We ran r2SCAN+rVV10 on ErMoO4Cl in C2/m and found that its formation energy is -2.8 eV/atom.

We ran PBEsol on hexagonal Zr3Os3SiP2 in P-62m, No. 189 and found that its formation energy is -1.0 eV/atom.

When tetragonal calcium cadmium selenide (CaCdSe2) in I41/amd, No. 141 is calculated with r2SCAN+rVV10, the formation energy is -1.5 eV/atom.

We ran r2SCAN on trigonal Sr9Lu3ScGa2O18 in P-3c1, No. 165 and found that its formation energy is -3.1 eV/atom.

When cubic barium copper silicide (BaCuSi) in P213, No. 198 is calculated with r2SCAN, the formation energy is -0.4 eV/atom.

When cubic rhodium antimonide (Rh2Sb) in Fm-3m, No. 225 is calculated with r2SCAN, the formation energy is -0.4 eV/atom.

We ran r2SCAN on cubic hafnium carbide (Hf4C3) in Pm-3m, No. 221 and found that its formation energy is -0.9 eV/atom.

We ran r2SCAN+rVV10 on trigonal silver rhodium sulfide (AgRhS2) in P3m1, No. 156 and found that its formation energy is -0.4 eV/atom.

When hexagonal LaNiIn intermetallic in P-62m, No. 189 is calculated with r2SCAN, the formation energy is -0.5 eV/atom.

When triclinic CrZr31O15N33 in P1, No. 1 is calculated with r2SCAN, the formation energy is -2.3 eV/atom.

We ran r2SCANh on AuSc31Se32S16 in C2/m and found that its formation energy is -2.0 eV/atom.

We ran r2SCAN on orthorhombic BaLaGaTaN3 in Cmcm, No. 63 and found that its formation energy is -1.3 eV/atom.